Simulation summary

1. P-gold(I) bromide: HSE06+D3 calculated direct band gap 2.73 eV, density 8.56 g/cm^3 [lab value: AuBr (phase not stated): density = 7.9 g/cm³]
2. CsPb2F5 [I4/mmm]: r²SCAN+rVV10 enthalpy of formation -2.67 eV per atom